DFT results

Ba2Au5Ag5 in Pmmm | MACE-MPA-0 (machine-learned potential) | shear modulus (Hill average) 22.31 GPa | Young's modulus (Hill average) 59.87 GPa | Poisson's ratio (Hill average) 0.342
LiZrRhPb in F-43m | PBEsol | shear modulus (Hill average) 58.87 GPa | Young's modulus (Hill average) 153.0 GPa | elastic constant C11 178.8 GPa | elastic constant C12 101.2 GPa | elastic constant C44 77.87 GPa
V4Co5 in I4/mmm | MEAM (force field) | shear modulus (Hill average) 56.67 GPa | Young's modulus (Hill average) 153.4 GPa | elastic constant C11 234.8 GPa | elastic constant C12 133.9 GPa | elastic constant C13 147.1 GPa | elastic constant C33 249.1 GPa
PtNi2Ga in I-4m2 | PET-OMat-S (machine-learned potential) | shear modulus (Hill average) 58.18 GPa | Young's modulus (Hill average) 158.2 GPa | elastic constant C11 241.6 GPa | elastic constant C12 148.0 GPa | elastic constant C13 169.8 GPa | elastic constant C33 233.6 GPa
Ga5PAs3Sb in R3m | PBEsol | shear modulus (Hill average) 39.41 GPa | Young's modulus (Hill average) 98.72 GPa | elastic constant C11 123.7 GPa | elastic constant C12 41.80 GPa | elastic constant C13 32.63 GPa | elastic constant C33 136.8 GPa
Cd5S2SeTe2 in Cm | Stillinger-Weber (force field) | shear modulus (Hill average) 27.49 GPa | Young's modulus (Hill average) 69.81 GPa | Poisson's ratio (Hill average) 0.270 | longitudinal speed of sound in a polycrystal 3.967 km/s | transverse speed of sound in a polycrystal 2.228 km/s | elastic Debye temperature 240.8 K
Ag2SnSTe2 in Cmc21 | PBEsol | shear modulus (Hill average) 12.95 GPa | Young's modulus (Hill average) 35.66 GPa | Poisson's ratio (Hill average) 0.377 | longitudinal speed of sound in a polycrystal 3.329 km/s | transverse speed of sound in a polycrystal 1.479 km/s | elastic Debye temperature 161.6 K
ZrSc2Sn in P4/mmm | PET-MAD-S 1.6 (machine-learned potential) | shear modulus (Hill average) 32.28 GPa | Young's modulus (Hill average) 84.53 GPa | energy of mixing from Sc3Sn and Zr3Sn in the Pm-3m structure 25.64 meV/atom | Poisson's ratio (Hill average) 0.309 | longitudinal speed of sound in a polycrystal 4.593 km/s | transverse speed of sound in a polycrystal 2.413 km/s
PdPt4Te in Cm | PET-OMat-S (machine-learned potential) | shear modulus (Hill average) 28.26 GPa | Young's modulus (Hill average) 80.33 GPa | highest zone-centre vibration of the computed cell 174.9 cm⁻¹ | Poisson's ratio (Hill average) 0.421 | longitudinal speed of sound in a polycrystal 3.531 km/s | transverse speed of sound in a polycrystal 1.303 km/s
Pt8CuAg3Ga4 in Immm | PET-OMAD-S (machine-learned potential) | shear modulus (Hill average) 44.31 GPa | Young's modulus (Hill average) 123.3 GPa | highest zone-centre vibration of the computed cell 216.8 cm⁻¹ | energy of mixing from Pt2CuGa and Pt2AgGa in the I4/mmm structure 0.672 meV/atom | Poisson's ratio (Hill average) 0.392 | longitudinal speed of sound in a polycrystal 3.988 km/s
VWCo2Ge2 in Pmn2_1 | MACE-MPA-0 (machine-learned potential) | shear modulus (Hill average) 60.66 GPa | Young's modulus (Hill average) 166.7 GPa | highest zone-centre vibration of the computed cell 291.9 cm⁻¹ | energy of mixing from VCoGe and WCoGe in the Pnma structure 3.878 meV/atom | Poisson's ratio (Hill average) 0.374 | longitudinal speed of sound in a polycrystal 5.339 km/s
Ba2SiGeTe6 in P1 | PET-OMAD-S (machine-learned potential) | shear modulus (Hill average) 7.35 GPa | Young's modulus (Hill average) 19.04 GPa | highest zone-centre vibration of the computed cell 359.1 cm⁻¹ | energy of mixing from BaSiTe3 and BaGeTe3 in the P-1 structure 1.620 meV/atom | Poisson's ratio (Hill average) 0.296 | longitudinal speed of sound in a polycrystal 2.172 km/s
SrCaGeS4 in Fdd2 | PET-OMat-S (machine-learned potential) | shear modulus (Hill average) 19.20 GPa | Young's modulus (Hill average) 49.90 GPa | highest zone-centre vibration of the computed cell 384.6 cm⁻¹ | energy of mixing from Ca2GeS4 and Sr2GeS4 in the Fddd structure 0.337 meV/atom | Poisson's ratio (Hill average) 0.300 | longitudinal speed of sound in a polycrystal 4.801 km/s
CaPdZn2Ge in Imm2 | PET-OMAD-S (machine-learned potential) | shear modulus (Hill average) 22.44 GPa | Young's modulus (Hill average) 61.48 GPa | Poisson's ratio (Hill average) 0.370 | longitudinal speed of sound in a polycrystal 4.107 km/s | transverse speed of sound in a polycrystal 1.866 km/s | elastic Debye temperature 238.8 K
ZrTaW4 in P6_3mc | EAM (force field) | shear modulus (Hill average) 98.18 GPa | Young's modulus (Hill average) 257.5 GPa | highest zone-centre vibration of the computed cell 263.0 cm⁻¹ | energy of mixing from TaW2 and ZrW2 in the P63/mmc structure -22.16 meV/atom | Poisson's ratio (Hill average) 0.311 | longitudinal speed of sound in a polycrystal 4.829 km/s
Zr6CuGaGe in P-6 | PET-OMat-S (machine-learned potential) | shear modulus (Hill average) 43.63 GPa | Young's modulus (Hill average) 115.0 GPa | highest zone-centre vibration of the computed cell 223.4 cm⁻¹ | energy of mixing from Zr6CuGa2 and Zr6CuGe2 in the P-62m structure -3.817 meV/atom | Poisson's ratio (Hill average) 0.318 | longitudinal speed of sound in a polycrystal 4.874 km/s
RbLiPdF6 in P312 | WC | shear modulus (Hill average) 12.00 GPa | Young's modulus (Hill average) 31.67 GPa | elastic constant C11 45.59 GPa | elastic constant C12 21.49 GPa | elastic constant C13 20.83 GPa
Ta2NbVO10 in Pm | PET-OMAD-S (machine-learned potential) | shear modulus (Hill average) 24.54 GPa | Young's modulus (Hill average) 65.13 GPa | highest zone-centre vibration of the computed cell 969.6 cm⁻¹ | Poisson's ratio (Hill average) 0.327 | longitudinal speed of sound in a polycrystal 4.525 km/s | transverse speed of sound in a polycrystal 2.295 km/s
Fe5Pt3Pd2 in P4/mmm | EAM (force field) | shear modulus (Hill average) 57.95 GPa | Young's modulus (Hill average) 158.1 GPa | elastic constant C11 298.1 GPa | elastic constant C12 122.3 GPa | elastic constant C13 175.0 GPa | elastic constant C33 214.7 GPa
Ti2Zn5Si in Pbam | MACE-MPA-0 (machine-learned potential) | shear modulus (Hill average) 65.57 GPa | Young's modulus (Hill average) 166.9 GPa | Poisson's ratio (Hill average) 0.273 | longitudinal speed of sound in a polycrystal 5.718 km/s | transverse speed of sound in a polycrystal 3.196 km/s | elastic Debye temperature 433.6 K
Sr2MoWO6 in C2/m | PET-OMat-S (machine-learned potential) | shear modulus (Hill average) 41.97 GPa | Young's modulus (Hill average) 115.3 GPa | highest zone-centre vibration of the computed cell 765.7 cm⁻¹ | energy of mixing from SrMoO3 and SrWO3 in the Imma structure -58.73 meV/atom | Poisson's ratio (Hill average) 0.373 | longitudinal speed of sound in a polycrystal 5.558 km/s
Mo5WFe2S8 in P1 | MACE-MPA-0 (machine-learned potential) | shear modulus (Hill average) 35.27 GPa | Young's modulus (Hill average) 91.92 GPa | highest zone-centre vibration of the computed cell 366.5 cm⁻¹ | energy of mixing from Mo3FeS4 and W3FeS4 in the P-1 structure -3.522 meV/atom | Poisson's ratio (Hill average) 0.303 | longitudinal speed of sound in a polycrystal 4.478 km/s
Ba2LaRu6Sb6 in Fmmm | PET-OMAD-S (machine-learned potential) | shear modulus (Hill average) 41.13 GPa | Young's modulus (Hill average) 106.7 GPa | highest zone-centre vibration of the computed cell 247.6 cm⁻¹ | energy of mixing from BaRu2Sb2 and LaRu2Sb2 in the I4/mmm structure 11.89 meV/atom | Poisson's ratio (Hill average) 0.297 | longitudinal speed of sound in a polycrystal 4.080 km/s
Mo2Co5Rh in Amm2 | MACE-MPA-0 (machine-learned potential) | shear modulus (Hill average) 124.6 GPa | Young's modulus (Hill average) 318.4 GPa | highest zone-centre vibration of the computed cell 247.8 cm⁻¹ | energy of mixing from MoCo3 and MoRh3 in the P63/mmc structure 23.85 meV/atom | Poisson's ratio (Hill average) 0.277 | longitudinal speed of sound in a polycrystal 6.330 km/s